Simulation summary

With RPBE//rev-vdW-DF2, we obtain for Al(acac)(CH3)2 adsorbed on Al-terminated RuAl(100) (acac: acetylacetonate) (remark: the same calculation in rev-vdW-DF2 missed its lab check) an adsorption energy (negative if bound) of -0.83 eV and a formation energy (against Al(s), CH4(g), H2O(g) and H2(g)) of 4.96 eV. Calculations on TDMAHf on a bare tungsten (110) surface (adsorbed as the whole molecule, 0.88 per square nanometre) with RPA@PBEsol//r²SCAN+rVV10 (remark: not checked against measurements; the RPA's k-mesh may be too coarse; at best metastable, as a reacted form is lower in r2SCAN+rVV10) yield an adsorption energy (negative if bound) of -3.39 eV. Calculations on SiF4 adsorbed on bare α-quartz SiO2(0001), closed by siloxane bridges (coverage 0.70 per nm², intact) with ωB97M-V//r²SCAN+rVV10 (remark: not checked against measurements) yield an adsorption energy (negative if bound) of -0.27 eV. With ωB97M-V//r²SCAN+rVV10, we obtain for S/Si(100)-p(2×2) (bare surface, buckled dimers) (θ = 0.85 nm⁻²) (remark: the same calculation in r2SCAN+rVV10 missed its lab check) an adsorption energy (negative if bound) of -4.90 eV. With RPBE, we obtain for NO adsorbate on the clean (0001) surface of titanium (adsorbed as the whole molecule, 0.84 per square nanometre) (remark: the same calculation in r2SCAN+rVV10 missed its lab check; the slab's magnetism is unchecked; at best metastable, as a reacted form is lower in r2SCAN+rVV10) an adsorption energy (negative if bound) of -4.92 eV. With optB88-vdW, we obtain for CoCp2 adsorbed on bare C54-TiSi2(001) (adsorbed as the whole molecule, 0.64 per square nanometre) (remark: not checked against measurements; partly dissociated, with a bond stretched by over 18%; the thin slab distorts; the surface is metastable, as it has a lower form) an adsorption energy (negative if bound) of -3.16 eV. With optB88-vdW//rev-vdW-DF2, we obtain for SiH2I2 adsorbed on Si-terminated TiSi(210) (axes b < c < a) (remark: the same calculation in rev-vdW-DF2 missed its lab check; some starts fell apart, so it may be short-lived) an adsorption energy (negative if bound) of -2.01 eV and a formation energy (against HI(g), SiH4(g) and H2(g)) of -3.38 eV. Calculations on SiH2Cl2(ads) on bare α-phase Al2O3(0001) (adsorbed as the whole molecule, 0.73 per square nanometre) with r²SCAN+rVV10 (remark: not checked against measurements; at best metastable, as a reacted form is lower in r2SCAN+rVV10) yield an adsorption energy (negative if bound) of -0.93 eV. Calculations on F atom adsorbed on Ru(0001) at a Si precoverage of 15.7 nm⁻² (supercell area of 1.02 nm²) with rev-vdW-DF2 (remark: this method missed its lab check on clean surfaces; the layer is metastable) yield an adsorption energy (negative if bound) of -4.97 eV and a change in adsorption energy from the clean surface (positive if weaker) of -0.69 eV. With ωB97M-V//r²SCAN+rVV10, we obtain for Hf(NMe2)4 adsorbed on bare monoclinic HfO2(001) (coverage 0.95 per nm², intact) (remark: not checked against measurements; partly dissociated, with a bond stretched by over 18%; the clean slab may have lower forms) an adsorption energy (negative if bound) of -5.52 eV. With RPBE//rev-vdW-DF2, we obtain for HCN on Ir(211) (remark: the same calculation in rev-vdW-DF2 missed its lab check) an adsorption energy (negative if bound) of -1.42 eV and a formation energy (against CH4(g), NH3(g) and H2(g)) of 1.78 eV. With r²SCAN+rVV10//rev-vdW-DF2, we obtain for adsorbed C2H4 on Si-terminated TaSi2(10-12) (remark: the same calculation in rev-vdW-DF2 missed its lab check) an adsorption energy (negative if bound) of -1.29 eV and a formation energy (against CH4(g) and H2(g)) of 1.33 eV. Calculations on SiMeCl3 adsorbed on β-Si3N4(0001) with 6.0 NH2 and 6.0 NH per nm² (coverage 0.67 per nm², intact) with HSE06-D3//r²SCAN+rVV10 (remark: not checked against measurements) yield an adsorption energy (negative if bound) of -0.52 eV. Calculations on AlMe2Cl adsorbed on bare diamond(100), with symmetric dimers (2×1) (adsorbed as the whole molecule, 0.99 per square nanometre) with rev-vdW-DF2//r²SCAN+rVV10 (remark: the same calculation in r2SCAN+rVV10 missed its lab check; partly dissociated, with a bond stretched by over 18%; counts from the monomer, though the vapour can be largely dimers; at best metastable, as a reacted form is lower in r2SCAN+rVV10) yield an adsorption energy (negative if bound) of -1.11 eV. Calculations on Rh(acac)(CO)2 adsorbed on Rh(111) precovered with 5.1 H per nm² (1.57 nm² cell, acac: acetylacetonate) with rev-vdW-DF2 (remark: this method missed its lab check on clean surfaces) yield an adsorption energy (negative if bound) of -3.17 eV and a change in adsorption energy from the clean surface (positive if weaker) of 0.10 eV. With RPBE, we obtain for SiH3 adsorbed on bare NiAl(110) (coverage 1.08 per nm², intact) (remark: the same calculation in r2SCAN+rVV10 missed its lab check) an adsorption energy (negative if bound) of -2.07 eV. With r²SCAN+rVV10//rev-vdW-DF2, we obtain for SiH4 on (CH3)3CN-precovered Mo(110) (1.7 (CH3)3CN/nm²) (supercell area of 1.75 nm²) (remark: the same calculation in rev-vdW-DF2 missed its lab check on clean surfaces; an adsorbed state may be short-lived; it may split as it lands) an adsorption energy (negative if bound) of -2.92 eV. With rev-vdW-DF2//r²SCAN+rVV10, we obtain for RuCp2 adsorbed on bare Si0.5Ge0.5(100), with buckled dimers (p(2×2)) (adsorbed as the whole molecule, 0.82 per square nanometre) (remark: the same calculation in r2SCAN+rVV10 missed its lab check; partly dissociated, with a bond stretched by over 18%; one random arrangement of the alloy) an adsorption energy (negative if bound) of -1.43 eV. Calculations on AlCl3 adsorbed on Al-terminated Al3Ta(110) with r²SCAN+rVV10//rev-vdW-DF2 (remark: the same calculation in rev-vdW-DF2 missed its lab check) yield an adsorption energy (negative if bound) of -2.44 eV and a formation energy (against Al(s), HCl(g) and H2(g)) of -5.56 eV. Calculations on AlEt3 adsorbed on Ge(100)-(2×1), with one Cl on each dimer atom (adsorbed as the whole molecule, 0.78 per square nanometre) with HSE06-D3//r²SCAN+rVV10 (remark: not checked against measurements; counts from the monomer, though the vapour can be largely dimers; at best metastable, as a reacted form is lower in r2SCAN+rVV10) yield an adsorption energy (negative if bound) of -0.61 eV. Calculations on MoOCl4 adsorbate on the clean (111) surface of copper (adsorbed as the whole molecule, 1.14 per square nanometre) with vdW-DF2 (remark: the same calculation in r2SCAN+rVV10 missed its lab check; at best metastable, as a reacted form is lower in r2SCAN+rVV10) yield an adsorption energy (negative if bound) of -1.70 eV. Calculations on atomic N adsorbed on fluorinated rutile SnO2(110), with 4.7 terminal F and 4.7 bridging F per nm² (θ = 0.78 nm⁻²) with r²SCAN+rVV10 (remark: not checked against measurements; depends on the slab's thickness; at best metastable, as a reacted form is lower in r2SCAN+rVV10) yield an adsorption energy (negative if bound) of -0.11 eV and an adsorption energy (against half a free N2 molecule) of 4.69 eV. With ωB97M-V//r²SCAN+rVV10, we obtain for CF adsorbed on a free monolayer of MoS2 (coverage 0.72 per nm², intact) (remark: not checked against measurements) an adsorption energy (negative if bound) of 0.00 eV. With rev-vdW-DF2//r²SCAN+rVV10, we obtain for Mo(CO)6 on hydroxylated anatase TiO2(001) with 4.7 terminal OH per nm² (adsorbed as the whole molecule, 0.78 per square nanometre) (remark: not checked against measurements; the real surface's reconstruction is left out) an adsorption energy (negative if bound) of -0.43 eV. Calculations on HCOOH on the bare Ta-terminated θ-TaN(0001) surface (adsorbed as the whole molecule, 1.12 per square nanometre) with r²SCAN+rVV10 (remark: this method missed its lab check; the surface is metastable, as it has a lower form; at best metastable, as a reacted form is lower in r2SCAN+rVV10) yield an adsorption energy (negative if bound) of -2.77 eV. Calculations on adsorbed CH3CH(CH3)OH on N/Ti-terminated TiN(100) with optB88-vdW//rev-vdW-DF2 (remark: the same calculation in rev-vdW-DF2 missed its lab check) yield an adsorption energy (negative if bound) of -0.92 eV and a formation energy (against CH4(g), H2O(g) and H2(g)) of 1.20 eV. Calculations on NH3 adsorbed on single-layer WS2 without a substrate (adsorbed as the whole molecule, 0.72 per square nanometre) with r²SCAN+rVV10 (remark: not checked against measurements) yield an adsorption energy (negative if bound) of -0.16 eV. Calculations on SiH4 on 4H-SiC(0001) terminated by one H atom per surface Si atom (adsorbed as the whole molecule, 1.02 per square nanometre) with ωB97M-V//r²SCAN+rVV10 (remark: not checked against measurements) yield an adsorption energy (negative if bound) of -0.17 eV. With rev-vdW-DF2//r²SCAN+rVV10, we obtain for SF6 adsorbed on the amorphous InGaZnO4 surface carrying 6.9 OH per square nanometre (adsorbed as the whole molecule, 0.86 per square nanometre) (remark: not checked against measurements; one small patch, and a learned potential made the glass; the surface is metastable, as it has a lower form) an adsorption energy (negative if bound) of -0.27 eV. With RPBE//rev-vdW-DF2, we obtain for HMe-amd adsorbed on Al/Sc-terminated Al3Sc(111) (HMe-amd: N,N'-dimethylacetamidine) (remark: the same calculation in rev-vdW-DF2 missed its lab check) an adsorption energy (negative if bound) of -0.23 eV and a formation energy (against CH4(g), NH3(g) and H2(g)) of 5.09 eV.